Computed values

formula & symmetry & system & functional & frequency at 50% cumulative lattice thermal conductivity [cm^-1] & frequency at 90% cumulative lattice thermal conductivity [cm^-1] \\
\hline
ZnTiNb$_2$O$_8$ (zinc titanium niobium oxide) & P2, no. 3 & temp. 300 K & DFT-r2SCAN & 69 & 253 \\
ScOBr & Pmmn, no. 59 & temp. 600 K & r2SCAN+rVV10 & 135 & 464 \\
LuAsO4 & I41/amd & at 600 K & DFT-r2SCAN & 65 & 171 \\
LuCuO$_3$ (lutetium copper oxide) & Pnma, no. 62 & temp. 600 K & DFT-r2SCAN & 67 & 323 \\
SrTiTeO$_6$ & P$\bar{3}$1c, no. 163 & temp. 300 K & DFT-r2SCAN & 63 & 179 \\
MgGa$_2$Te$_4$ (magnesium gallium telluride) & P$\bar{4}$2m, no. 111 & temp. 300 K & r2SCAN+rVV10 & 36 & 77 \\
MgO & Ibam & at 600 K & DFT-r2SCAN & 121 & 302 \\
Cs4Cu3F10 & C2 & at 300 K & DFT-r2SCAN & 29 & 75 \\
CaSn$_2$O$_5$ (calcium tin oxide) & P$\bar{1}$, no. 2 & temp. 300 K & DFT-r2SCAN & 58 & 246 \\
MgZrRhAl intermetallic & F$\bar{4}$3m, no. 216 & temp. 600 K & DFT-r2SCAN & 73 & 186 \\
CaMg$_3$Si$_4$O$_{12}$ & C2, no. 5 & temp. 300 K & DFT-r2SCAN & 90 & 283 \\
Na$_5$Y$_4$Si$_4$O$_{16}$F & I$\bar{4}$, no. 82 & temp. 300 K & DFT-r2SCAN & 62 & 265 \\
SbO(PO$_4$) & C2/c, no. 15 & temp. 600 K & DFT-r2SCAN & 81 & 309 \\
olivine NaYGeO$_4$ & - & temp. 600 K & DFT-r2SCAN & 64 & 172 \\
Ca$_2$MnRhO$_6$ (calcium manganese rhodium oxide) & P2$_1$/m, no. 11 & temp. 600 K & r2SCAN+U & 86 & 227 \\
Rb$_2$TeSe$_2$ & Cmc2$_1$, no. 36 & temp. 300 K & r2SCAN+rVV10 & 30 & 76 \\